{"compound": "Mn5Si3-type Ti5Si3", "system": "structure optimized with r2SCAN", "method": "LAK", "v_F (Fermi-surface average) [×10⁵ m/s]": 2.97}
{"compound": "Mg2Ni3P", "space_group": "R-3m", "system": "structure optimized with r2SCAN", "method": "hybrid DFT (HSE06)", "v_F (Fermi-surface average) [×10⁵ m/s]": 6.73}
{"compound": "SrCu2Si2", "space_group": "I4/mmm", "system": "structure optimized with r2SCAN", "method": "DFT-PBEsol", "v_F (Fermi-surface average) [×10⁵ m/s]": 8.35}
{"compound": "LiIr", "space_group": "P-6m2", "system": "structure optimized with r2SCAN", "method": "DFT (r2SCAN)", "v_F (Fermi-surface average) [×10⁵ m/s]": 8.43}
{"compound": "LaMg4Cu", "space_group": "P-62m", "system": "structure optimized with r2SCAN", "method": "hybrid DFT (HSE06)", "v_F (Fermi-surface average) [×10⁵ m/s]": 4.93}
{"compound": "BaAu2Sn2", "space_group": "P4/nmm", "system": "structure optimized with r2SCAN", "method": "hybrid DFT (HSE06)", "v_F (Fermi-surface average) [×10⁵ m/s]": 8.81}
{"compound": "BiPd2O4", "space_group": "P-1", "system": "structure optimized with r2SCAN, axes chosen so that c > b > a", "method": "DFT (r2SCAN)", "remark": "it has a gap, or nearly one, in some functional, so may be no metal", "v_F (Fermi-surface average) [×10⁵ m/s]": 1.68}
{"compound": "Pt2Ga", "space_group": "Pmma", "system": "crystal structure from r²SCAN, cell edges b, c, a in order of increasing length", "method": "DFT-PBEsol", "v_F (Fermi-surface average) [×10⁵ m/s]": 3.80}
{"compound": "D022 Al3Ta", "space_group": "I4/mmm", "system": "r2SCAN structure", "method": "DFT (r2SCAN)", "v_F (Fermi-surface average) [×10⁵ m/s]": 4.57}
{"compound": "Hf2PbC MAX phase", "system": "structure optimized with r2SCAN", "method": "hybrid DFT (HSE06)", "v_F (Fermi-surface average) [×10⁵ m/s]": 8.65}
{"compound": "C15 SrPd2", "system": "structure optimized with r2SCAN", "method": "LAK", "v_F (Fermi-surface average) [×10⁵ m/s]": 5.41}
{"compound": "HfRhSn", "space_group": "P-62m", "system": "structure optimized with r2SCAN", "method": "r²SCAN+SOC", "v_F (Fermi-surface average) [×10⁵ m/s]": 4.87}
{"compound": "Nb6Zn7", "space_group": "R-3m", "system": "structure optimized with r2SCAN", "method": "hybrid DFT (HSE06)", "v_F (Fermi-surface average) [×10⁵ m/s]": 4.38}
{"compound": "L12 Pd3Sn", "space_group": "Pm-3m", "system": "structure optimized with r2SCAN", "method": "DFT-PBEsol", "v_F (Fermi-surface average) [×10⁵ m/s]": 3.13}
{"compound": "TiAs", "space_group": "P63/mmc", "system": "structure optimized with r2SCAN", "method": "DFT (r2SCAN)", "v_F (Fermi-surface average) [×10⁵ m/s]": 3.25}
{"compound": "shandite-type Pd3Tl2S2", "system": "structure optimized with r2SCAN", "method": "LAK", "v_F (Fermi-surface average) [×10⁵ m/s]": 4.04}
{"compound": "BaZn2", "space_group": "C2/c", "system": "r2SCAN structure, axes c < b < a", "method": "DFT (r2SCAN)", "remark": "in the main functional it relaxed into a higher symmetry", "v_F (Fermi-surface average) [×10⁵ m/s]": 5.56}
{"compound": "Zr5Sn3", "space_group": "P63/mcm", "system": "r2SCAN structure", "method": "DFT (r2SCAN)", "v_F (Fermi-surface average) [×10⁵ m/s]": 3.58}
{"compound": "YRhSi", "space_group": "Pnma", "system": "crystal structure from r2SCAN, cell edges b, a, c in order of increasing length", "method": "LAK", "v_F (Fermi-surface average) [×10⁵ m/s]": 4.02}
{"compound": "orthorhombic Ni2Si", "system": "crystal structure from r2SCAN, cell edges b, a, c in order of increasing length", "method": "DFT (r2SCAN)", "v_F (Fermi-surface average) [×10⁵ m/s]": 4.56}
{"compound": "Ba2Cu3P4", "space_group": "Ibam", "system": "r2SCAN structure, axes c < a < b", "method": "LAK", "v_F (Fermi-surface average) [×10⁵ m/s]": 4.90}
{"compound": "SrZnSb2", "space_group": "Pnma", "system": "crystal structure from r²SCAN, cell edges b, c, a in order of increasing length", "method": "LAK", "remark": "without dispersion, so weakly bound layers or chains may lie too far apart; its Fermi surface is small, so slight doping could change this greatly", "v_F (Fermi-surface average) [×10⁵ m/s]": 5.01}
{"compound": "ZrNiAl", "space_group": "P-62m", "system": "structure optimized with r2SCAN", "method": "LAK", "v_F (Fermi-surface average) [×10⁵ m/s]": 4.20}
{"compound": "SrAu2In2", "space_group": "Pnma", "system": "crystal structure from r2SCAN, cell edges b, a, c in order of increasing length", "method": "DFT-PBEsol", "v_F (Fermi-surface average) [×10⁵ m/s]": 6.01}
{"compound": "MgCu4In", "space_group": "F-43m", "system": "structure optimized with r2SCAN", "method": "hybrid DFT (HSE06)", "v_F (Fermi-surface average) [×10⁵ m/s]": 10.2}
{"compound": "orthorhombic CuSe", "system": "structure optimized with r2SCAN, axes chosen so that c > b > a", "method": "DFT (r2SCAN)", "v_F (Fermi-surface average) [×10⁵ m/s]": 5.17}
{"compound": "PtTe2", "space_group": "P-3m1", "system": "r2SCAN structure", "method": "DFT-PBEsol", "remark": "without dispersion, so weakly bound layers or chains may lie too far apart", "v_F (Fermi-surface average) [×10⁵ m/s]": 6.35}
{"compound": "BaPd2P2", "space_group": "P4/mmm", "system": "structure optimized with r2SCAN", "method": "hybrid DFT (HSE06)", "v_F (Fermi-surface average) [×10⁵ m/s]": 10.2}
{"compound": "ThCr2Si2-type BaNi2As2", "system": "structure optimized with r2SCAN", "method": "hybrid DFT (HSE06)", "v_F (Fermi-surface average) [×10⁵ m/s]": 6.27}
{"compound": "Ca2Au2Pb", "space_group": "P4/mbm", "system": "structure optimized with r2SCAN", "method": "LAK", "v_F (Fermi-surface average) [×10⁵ m/s]": 8.92}
{"compound": "LaNiAsO", "space_group": "P4/nmm", "system": "r2SCAN structure", "method": "hybrid DFT (HSE06)", "v_F (Fermi-surface average) [×10⁵ m/s]": 6.84}
{"compound": "B1 HfC", "system": "structure optimized with r2SCAN", "method": "DFT-PBEsol", "v_F (Fermi-surface average) [×10⁵ m/s]": 6.98}